RPBE//r²SCAN+rVV10 gives the removal of one surface atom as SiF4(g) on (100)-(2×1) Si0.5Ge0.5 with a single H on each dimer atom, after trading 4.9 H per nm² for F (1.23 nm² supercell) (remark: not checked against measurements; a rebuilt layer, which a real surface needn't reach; an upper bound; one random arrangement of the alloy) a lowest-energy removal cost among the sites examined, any ligands taken off the surface of 1.45 eV.

r²SCAN with HSE06 band edges predicts that tungsten at an interstitial site (W_{i}) in rhombohedral yttrium oxyfluoride (at the chemical-potential limit giving the lowest formation energy, Δμ(W) = 0 eV (elemental reference)) (remark: a lower state may be missing; not checked against measurements) has a formation energy at the VBM for charge state +2 of -1.21 eV, a formation energy at the VBM for charge state +1 of 3.18 eV, a formation energy at the VBM for charge state 0 of 8.64 eV and a midgap formation energy of 5.43 eV.

LAK on r²SCAN geometries gives an In atom (neighbours O at 2.06, 2.08, 2.10, 2.21 and 2.40 Å; nearest metal Ga at 3.00 Å; 4.39 Å from the defect) at an O vacancy holding one H (charge 0; as H on metal; the missing O was bonded to 2 In and 1 Ga; nearest metals In at 1.9 Å, Ga at 2.0 Å, In at 2.2 Å, Zn at 3.9 Å and Zn at 3.9 Å) in amorphous InGaZnO4 with a low mass density of 5.53 g cm⁻³ (remark: not checked against measurements; a learned potential made the glass; the isotropic part lacks core polarization; this form is never the stable one in HSE06) an isotropic hyperfine constant A_iso of ¹¹⁵In of 77.0 MHz, a ¹¹⁵In HFCC (smallest-magnitude principal component) of 76.0 MHz, a principal ¹¹⁵In hyperfine coupling constant of intermediate magnitude of 77.0 MHz and a ¹¹⁵In hyperfine coupling tensor principal component (largest in magnitude) of 78.0 MHz.

r²SCAN+rVV10 predicts that the reaction [C2H3O2]* + Hf(MeCp)2Me(OMe) → Me* + [C2H3O2]Hf(MeCp)2(OMe) (Hf(MeCp)2Me(OMe) = methoxo(methyl)bis(methylcyclopentadienyl)hafnium) at a full inhibitor layer of acetic acid (bound by AcOH + OH* → C2H3O2* + H2O; 3.4 per nm²), less one molecule per cell, on amorphous SiO2 film surface with an areal OH density of 4.1/nm² (surface cell area 1.45 nm²) (remark: an unconfirmed saddle; one patch of a glass that a learned potential made; the slab has a lower form) has a partial charge of the reacting Si atom at the transition state from Bader analysis of 3.29 e, a partial charge of the reacting O atom at the transition state from Bader analysis of -1.45 e, a partial charge of the reacting Hf atom at the transition state from Bader analysis of 2.37 e and a partial charge of the reacting C atom at the transition state from Bader analysis of -0.56 e.

GGA-PBEsol predicts that a rutile (100) TiO2/SiO2 SL (2 and 2 cation planes in turn, stress-free, space group Pmn21) (remark: not checked against measurements) has a frequency of the lowest optical mode at Γ in the 24-atom cell without LO-TO splitting of 123 cm-1 and a highest Γ-point optical phonon frequency (24-atom cell, without LO-TO splitting) of 883 cm-1.

rev-vdW-DF2//r²SCAN+rVV10 predicts that the reaction O-H* + O-Zr(NMe2)3* → (O)2Zr(NMe2)2* + HNMe2 (later ligand exchange; following O-H* + Zr(NMe2)4 → O-Zr(NMe2)3* + HNMe2; the grafted Zr is bonded to one O and two OH of the surface) on hydroxylated α-Al2O3(0001) surface (15.3 bridging OH nm⁻²) (1.37 nm² supercell) (remark: not checked against measurements) has a reaction energy including product desorption of 0.63 eV, a reaction energy to the separated products at the best site found of 0.16 eV, a surface reaction energy excluding product desorption of -0.17 eV and a desorption energy of the gaseous product of 0.80 eV.

ωB97M-V/C-PCM//B3LYP-D4 predicts that HF2⁻-mediated Si–O bond breaking with NH4⁺ participation in the SiO2 model compound Si(OH)F2-OSi(OH)3 in water (3 further explicit waters, etchant at 1 mol/L, its parts already together, a second alternative to the lowest path found, associative path) (remark: this method missed its lab check) has a ΔG‡(25 °C, largest rise from reactants or any earlier minimum) of 44.1 kJ mol⁻¹.

r²SCAN gives titanium at an interstitial site (Ti_{i}) in monoclinic hafnium oxide (net spin moment: 1 μB for charge +3, 0 μB for charge +2) (remark: the spin is unsure) a mass-weighted lattice relaxation ΔQ between the +3 and +2 charge states of 2.93 amu^½ Å and a ΔR_max between charge states +3 and +2 of 0.22 Å.